Task: estimate the r2SCAN shifted to the HSE06 gap result for CsRhF4 (P-1).
Answer: onset of direct absorption at 1 per μm 4.29 eV, theoretical onset above band gap 0.17 eV, onset of direct absorption at 10 per μm 5.28 eV, direct absorption at 589 nm 0.00 per μm and efficiency of an ideal solar cell 0.5 μm thick by direct absorption 0.0 %

Task: estimate the DFT-HSE06 result for NASICON-type silver titanium phosphate.
Answer: theoretical least direct gap 3.76 eV and theoretical band gap with spin-orbit coupling 3.65 eV